Calculated properties

crystal & space group & theory & crystal density [g/cm³] & E$_{hull}$ (compound itself excluded from the hull) [meV atom⁻¹] & cohesive energy of the solid [eV/atom] & DOS at E$_F$ [per eV per atom] \\
\hline
intermetallic Ca$_2$Zn$_3$Ga & No. 8 & r2SCAN & 4.62 & -2 & 2.31 & 0.38 \\